Simulation summary

MgLaSi2 (I41/amd), neutral Mg-on-Si antisite (3-fold site), 32-atom cell by HISS → density of states within about 0.4 eV of the Fermi level 0.178 states/eV per atom
Ti3TaC2 (R-3m), neutral Xe interstitial, 24-atom cell by DFT-r2SCAN → density of states within about 0.4 eV of the Fermi level 0.568 states/eV per atom